Computed values

crystal; system; theory; remark; result
In-Ga-Zn oxide (amorphous, 1:3:6 metal atomic ratio); "O atom (bonded to 1 Ga and 2 Zn; 3.36 Å from the defect) at an O vacancy holding one H (charge -1; as H on metal; the missing O was bonded to 1 Ga and 3 Zn; nearest metals Zn at 1.9 Å, Zn at 2.0 Å, Ga at 2.1 Å, Zn at 2.7 Å and Ga at 2.8 Å)"; HSE06 on r2SCAN geometries; "such values missed their lab check; a learned potential made the glass; metals trap two of the electrons, and in HSE06 such forms are almost never as stable as charge +1"; C_Q (e²qQ/h) of ¹⁷O 5.03 MHz
non-crystalline In-Ga oxide of metal composition In:Ga = 3:1; "O atom (of a hydroxyl; neighbours In at 2.19 Å (which has 6 O), In at 2.26 Å (7 O), In at 2.26 Å (5 O); H at 0.977 Å; 0.98 Å from the defect) at interstitial H (charge -1; as a hydroxyl; nearest metals In at 2.4 Å, Ga at 2.6 Å, In at 2.6 Å, In at 2.7 Å and In at 2.8 Å)"; HSE06 on r2SCAN geometries; "such values missed their lab check; a learned potential made the glass; it may ionize in a larger cell; metals trap two of the electrons, and in HSE06 such forms are almost never as stable as charge +1"; "C_Q (e²qQ/h) of ¹⁷O -5.10 MHz; asymmetry ηQ of the quadrupole coupling tensor 0.76"
non-crystalline Ga-Zn oxide of metal composition Ga:Zn = 1:5; "O atom (bonded to 4 Zn; 3.59 Å from the defect) at an O vacancy (charge +2; the missing O was bonded to 1 Ga and 3 Zn; nearest metals Zn at 1.8 Å, Zn at 2.1 Å, Zn at 2.3 Å, Ga at 2.5 Å and Zn at 3.2 Å)"; HSE06 on r2SCAN geometries; "such values missed their lab check; a learned potential made the glass"; C_Q (e²qQ/h) of ¹⁷O -1.98 MHz
amorphous In-Ga-Zn oxide (In:Ga:Zn = 1:1:2); "O atom (bonded to 1 Ga and 2 Zn; to 1 In, 1 Ga and 2 Zn without the defect; 2.88 Å from the defect) at an O vacancy with one H 4.3 Å away (charge -1; as H on metal; the missing O was bonded to 2 In and 2 Zn; the metals nearest to the vacant site are In at 1.7 Å, Zn at 1.9 Å, Zn at 2.0 Å, Zn at 2.6 Å and Zn at 3.3 Å)"; LAK on r2SCAN geometries; "such values missed their lab check; a learned potential made the glass; it may ionize in a larger cell; metals trap two of the electrons, and in HSE06 such forms are almost never as stable as charge +1; includes a lasting rearrangement of the glass"; C_Q (e²qQ/h) of ¹⁷O -3.67 MHz